DFT results

Q: What does PET-OMat-S (machine-learned potential) give for tetragonal NiCoGe4 (P4/mmm)?
A: The elastic constant C44 is 32.20 GPa and the highest zone-centre vibration of the computed cell is 245.0 cm⁻¹.

Q: What does PET-OMAD-S (machine-learned potential) give for hexagonal NbSiC2 (P6_3mc)?
A: The elastic constant C44 is 43.19 GPa.

Task: estimate the MEAM (force field) result for hexagonal CoFe2Ni (P-6m2).
Answer: elastic constant C44 59.40 GPa and highest zone-centre vibration of the computed cell 297.5 cm⁻¹

Q: What does EAM (force field) give for rhombohedral Ni2Pd2Co (R3m)?
A: The elastic constant C44 is 46.78 GPa, the highest zone-centre vibration of the computed cell is 272.6 cm⁻¹, the Poisson's ratio (Hill average) is 0.348, the longitudinal speed of sound in a polycrystal is 4.751 km/s, the transverse speed of sound in a polycrystal is 2.293 km/s and the elastic Debye temperature is 327.9 K.

Task: estimate the MACE-MPA-0 (machine-learned potential) result for Ti2TaNbRu4 (P4/mmm) (1 + 1 superlattice).
Answer: elastic constant C44 54.04 GPa

Task: estimate the PET-OMat-S (machine-learned potential) result for rhombohedral Ni3SeS (R32) (SL with (m, n) = (2, 2)).
Answer: elastic constant C44 41.22 GPa, Poisson's ratio (Hill average) 0.325, longitudinal speed of sound in a polycrystal 5.130 km/s, transverse speed of sound in a polycrystal 2.614 km/s and elastic Debye temperature 359.6 K

Task: estimate the PET-OMat-S (machine-learned potential) result for CoPtNi4Cu2 (P3m1) (1 + 1 superlattice).
Answer: elastic constant C44 52.97 GPa, Poisson's ratio (Hill average) 0.329, longitudinal speed of sound in a polycrystal 5.160 km/s, transverse speed of sound in a polycrystal 2.607 km/s and elastic Debye temperature 381.3 K

Task: estimate the PET-OMat-S (machine-learned potential) result for trigonal PdCuNi2Co2 (P3m1) (SL with (m, n) = (1, 1)).
Answer: elastic constant C44 66.90 GPa

Q: What does PET-MAD-S 1.6+D3(BJ) (machine-learned potential) give for trigonal ZnHgS2 (P3m1)?
A: The elastic constant C44 is 16.37 GPa and the highest zone-centre vibration of the computed cell is 331.2 cm⁻¹.

Task: estimate the PET-OMat-S (machine-learned potential) result for Hf2ZrCN2 (P3m1).
Answer: elastic constant C44 164.0 GPa

Task: estimate the MACE-MPA-0 (machine-learned potential) result for LiBiTiSnO6 (R3) (1 + 1 superlattice).
Answer: elastic constant C44 47.32 GPa, highest zone-centre vibration of the computed cell 680.5 cm⁻¹, Poisson's ratio (Hill average) 0.296, longitudinal speed of sound in a polycrystal 5.278 km/s, transverse speed of sound in a polycrystal 2.839 km/s and elastic Debye temperature 408.0 K

Q: What does SevenNet-0+D3(BJ) (machine-learned potential) give for SnTiSe4 (I-4) (remark: doubtful: it relaxed to a cell whose proportions differ from the given one's by over 8%)?
A: The elastic constant C44 is 11.91 GPa and the highest zone-centre vibration of the computed cell is 341.0 cm⁻¹.